DFT results

Cd$_4$GaP$_7$ in P1, No. 1, middle pair
functional: GGA-PBEsol
pair interaction energy (negative = attractive): -0.215 eV

Zn6S3SeTe2 in Cm, neutral Zn vacancy (site 6 of 6), 24-atom cell
functional: WC
calculated largest E$_g$ near the Fermi energy: 0.991 eV
calculated energy gap between occupied and unoccupied states: 0.000 eV

FeTlO3 (iron thallium oxide) in R-3
functional: r²SCAN
remark: not the ground state
density: 7.030 g cm⁻³
mean nearest-neighbour (NN) spacing: 1.953 Å
cell parameter a: 4.915 Å
average distance between Fe and its 6 nearest neighbours: 1.848 Å

Sr$_3$Ca$_3$As$_4$P$_2$ in P$\bar{6}$2m, No. 189, neutral P monovacancy (VP), 36-atom cell
functional: TASK
net magnetic moment of the simulation cell (spin only): 1 μ_B
largest atomic spin magnetic moment: 0.047 μ_B

Mn$_3$Fe$_3$Sn$_2$ in Pm, No. 6
functional: PBEsol+DMFT
largest long-lived d-shell local moment in the paramagnetic state: 2.445 μ_B
largest instantaneous d-electron local moment: 2.922 μ_B

LaAl3O6 in C2/c, (001) surface, 5.4 Å film
functional: MS1
ionization potential (IP): 5.43 eV

TaV$_5$W$_6$(001) in Immm, No. 71, 6.5 Å film
functional: SevenNet-l3i5 (machine-learned potential)
E$_{surf}$: 3.50 J m-2

Ba$_3$Mg$_2$Cu$_2$Sb$_4$ in P$\bar{3}$m1, No. 164, P substitutional on Sb (PSb) (4-fold site), 1 in 16
functional: r²SCAN
calculated largest E$_g$ near the Fermi energy: 0.338 eV
calculated energy gap between occupied and unoccupied states: 0.338 eV

Rh$_2$CuAl in P4/mmm, No. 123, neutral Al antisite on the Rh site (AlRh), 32-atom cell
functional: r²SCAN
average outward displacement of the defect's nearest neighbors: 0.054 Å
largest displacement magnitude among host-lattice atoms: 0.136 Å

Zr$_4$CN$_3$(110) in P4/mmm, No. 123, 4.6 Å film
functional: HSEsol
mean density of states in a window of roughly ±0.2 eV centred on E$_F$: 0.371 states/eV per atom

Sr$_3$Mg$_2$Au$_3$Sn(010) in Amm2, No. 38, 13.5 Å film
functional: r2SCAN+SOC
work function: 2.78 eV

Hf$_2$PtS$_6$ in P$\bar{3}$m1, No. 164, P substitutional on S (PS) (site 3 of 3), 1 in 24
functional: GGA-PBEsol
remark: doubtful: it includes the strain energy of another functional's geometry
substitution energy: 2.47 eV